Calculated properties

When hexagonal As2NaTc3 (space group No. 191) (start: r²SCAN) is calculated with G₀W₀@r2SCAN, the lifetime of electrons at 2 eV by G0W0 is 4.4 fs, the inelastic mean free path of electrons at 2 eV by G0W0 is 1.68 nm, the lifetime of holes at 2 eV by G0W0 is 2.9 fs, the inelastic mean free path of holes at 2 eV by G0W0 is 0.7 nm and the inelastic mean free path of electrons at 5 eV by G0W0 is 0.8 nm.
We ran G₀W₀@r2SCAN on TaRu3 (space group Pm-3m) and found that its lifetime of electrons at 2 eV by G0W0 is 8.5 fs, its inelastic mean free path of electrons at 2 eV by G0W0 is 3.19 nm, its inelastic mean free path of electrons at 5 eV by G0W0 is 1.4 nm, its lifetime of holes at 2 eV by G0W0 is 3.8 fs and its inelastic mean free path of holes at 2 eV by G0W0 is 1.7 nm.
We ran G₀W₀@r2SCAN on hexagonal HfPt6Ta (space group No. 194) and found that its lifetime of electrons at 2 eV by G0W0 is 9.6 fs, its inelastic mean free path of electrons at 2 eV by G0W0 is 2.0 nm, its inelastic mean free path of electrons at 5 eV by G0W0 is 0.9 nm, its lifetime of holes at 2 eV by G0W0 is 13.0 fs and its inelastic mean free path of holes at 2 eV by G0W0 is 4.0 nm.
When tetragonal Ag3CaGe (space group No. 129) (start: r²SCAN) is calculated with G₀W₀@r2SCAN, the lifetime of electrons at 2 eV by G0W0 is 7.6 fs, the inelastic mean free path of electrons at 2 eV by G0W0 is 5.0 nm, the lifetime of holes at 2 eV by G0W0 is 8.8 fs, the inelastic mean free path of holes at 2 eV by G0W0 is 4.7 nm and the inelastic mean free path of electrons at 5 eV by G0W0 is 0.8 nm.
We ran G₀W₀@r2SCAN on Ti4CN (space group P21/c) and found that its lifetime of electrons at 2 eV by G0W0 is 5.2 fs, its inelastic mean free path of electrons at 2 eV by G0W0 is 0.9 nm, its inelastic mean free path of electrons at 5 eV by G0W0 is 0.2 nm, its lifetime of holes at 2 eV by G0W0 is 3.0 fs and its inelastic mean free path of holes at 2 eV by G0W0 is 1.0 nm.
We ran G₀W₀@r2SCAN on MgPd4Pt (space group Cmmm) and found that its lifetime of electrons at 2 eV by G0W0 is 7.23 fs, its inelastic mean free path of electrons at 2 eV by G0W0 is 7.4 nm, its inelastic mean free path of electrons at 5 eV by G0W0 is 2.3 nm, its lifetime of holes at 2 eV by G0W0 is 2.1 fs and its inelastic mean free path of holes at 2 eV by G0W0 is 0.5 nm.
We ran G₀W₀@r2SCAN on rhombohedral C3Ga2Ti5 (space group No. 166) (start: r²SCAN) and found that its lifetime of electrons at 2 eV by G0W0 is 7.1 fs, its inelastic mean free path of electrons at 2 eV by G0W0 is 2.0 nm, its lifetime of holes at 2 eV by G0W0 is 8.2 fs, its inelastic mean free path of holes at 2 eV by G0W0 is 3.2 nm and its inelastic mean free path of electrons at 5 eV by G0W0 is 0.5 nm.
We ran G₀W₀@r2SCAN on tetragonal SnTlY (space group No. 141) and found that its lifetime of electrons at 2 eV by G0W0 is 9.8 fs, its inelastic mean free path of electrons at 2 eV by G0W0 is 4.3 nm, its inelastic mean free path of electrons at 5 eV by G0W0 is 0.8 nm, its lifetime of holes at 2 eV by G0W0 is 8.4 fs and its inelastic mean free path of holes at 2 eV by G0W0 is 3.9 nm.
When BaPb2Bi2 (space group R-3m) is calculated with G₀W₀@r2SCAN (remark: a lower bound), the lifetime of electrons at 2 eV by G0W0 is 32.9 fs and the inelastic mean free path of electrons at 2 eV by G0W0 is 12.9 nm.
When RhAuSn2 (space group P-3m1) is calculated with G₀W₀@r2SCAN, the lifetime of electrons at 2 eV by G0W0 is 9.1 fs, the inelastic mean free path of electrons at 2 eV by G0W0 is 8.4 nm, the inelastic mean free path of electrons at 5 eV by G0W0 is 2.6 nm, the lifetime of holes at 2 eV by G0W0 is 7.7 fs and the inelastic mean free path of holes at 2 eV by G0W0 is 1.9 nm.
We ran G₀W₀@r2SCAN on tetragonal SbSn5Te4 (space group No. 139) and found that its lifetime of electrons at 2 eV by G0W0 is 15.4 fs, its inelastic mean free path of electrons at 2 eV by G0W0 is 21.0 nm, its inelastic mean free path of electrons at 5 eV by G0W0 is 2.4 nm, its lifetime of holes at 2 eV by G0W0 is 11.7 fs and its inelastic mean free path of holes at 2 eV by G0W0 is 8.5 nm.
We ran G₀W₀@r2SCAN on orthorhombic NbNi6W (space group No. 25) and found that its lifetime of electrons at 2 eV by G0W0 is 7.1 fs, its inelastic mean free path of electrons at 2 eV by G0W0 is 1.4 nm, its inelastic mean free path of electrons at 5 eV by G0W0 is 1.2 nm, its lifetime of holes at 2 eV by G0W0 is 3.8 fs and its inelastic mean free path of holes at 2 eV by G0W0 is 0.5 nm.
When orthorhombic GeIn3Sr4 (space group No. 38) (start: r²SCAN) is calculated with G₀W₀@r2SCAN, the lifetime of electrons at 2 eV by G0W0 is 5.2 fs, the inelastic mean free path of electrons at 2 eV by G0W0 is 2.1 nm, the lifetime of holes at 2 eV by G0W0 is 2.4 fs, the inelastic mean free path of holes at 2 eV by G0W0 is 1.11 nm and the inelastic mean free path of electrons at 5 eV by G0W0 is 0.5 nm.
We ran G₀W₀@r2SCAN on tetragonal Ni2Sc3 (space group No. 127) (start: r²SCAN) and found that its lifetime of electrons at 2 eV by G0W0 is 2.68 fs, its inelastic mean free path of electrons at 2 eV by G0W0 is 0.7 nm, its lifetime of holes at 2 eV by G0W0 is 6.5 fs, its inelastic mean free path of holes at 2 eV by G0W0 is 0.6 nm and its inelastic mean free path of electrons at 5 eV by G0W0 is 0.2 nm.
We ran G₀W₀@r2SCAN on rhombohedral CSc3 (space group No. 166) and found that its lifetime of electrons at 2 eV by G0W0 is 2.5 fs, its inelastic mean free path of electrons at 2 eV by G0W0 is 0.5 nm, its inelastic mean free path of electrons at 5 eV by G0W0 is 0.2 nm, its lifetime of holes at 2 eV by G0W0 is 3.2 fs and its inelastic mean free path of holes at 2 eV by G0W0 is 0.6 nm.
We ran G₀W₀@r2SCAN on orthorhombic STa2 (space group No. 57) and found that its lifetime of electrons at 2 eV by G0W0 is 7.0 fs, its inelastic mean free path of electrons at 2 eV by G0W0 is 1.4 nm, its inelastic mean free path of electrons at 5 eV by G0W0 is 0.3 nm, its lifetime of holes at 2 eV by G0W0 is 8.3 fs and its inelastic mean free path of holes at 2 eV by G0W0 is 1.2 nm.